First-principles data

Compound & Symmetry & Method & E$_f$ [eV atom⁻¹] \\
\hline
La2GeS & I41/amd & r2SCAN meta-GGA & -1.75 \\
SiSe & Cmc2$_1$, #36 & r2SCAN+rVV10 & -0.33 \\